Formula, Space group, System, Theory, Remark, Result
Ga2InBSb3P, Cm, -, r²SCAN+SOC, -, volume 25.3 Å³ per atom
thortveitite-type scandium pyrogermanate, -, biaxially strained by +3% in the (100) plane, MACE-MPA-0 (machine-learned potential), -, "energy relative to the unstrained cell 13.39 meV/atom; mean in-plane stress, positive in tension 5.406 GPa"
BiTeF, P3m1, -, r²SCAN+D3(BJ), -, volume 24.9 Å³ per atom
ordered Ta0.5Nb0.5P, Pmm2, -, LDA, -, volume 15.4 Å³ per atom
InZnHf2, P4/mmm, -, PET-MAD-S 1.6 (machine-learned potential), -, elastic constant C44 70.28 GPa; Poisson's ratio (Hill average) 0.294; longitudinal speed of sound in a polycrystal 3.744 km/s; transverse speed of sound in a polycrystal 2.022 km/s; elastic Debye temperature 249.9 K
Bi2Sn2Te5, Cm, -, LDA, -, volume 33.1 Å³ per atom
Ni2Te, Cmcm, -, MN15-L, -, density of states within about 0.2 eV of the Fermi level 1.020 states/eV per atom
CdK2GeSe4, I-42m, -, r²SCAN+D3(BJ), without LO-TO splitting, highest zone-center phonon 275 cm⁻¹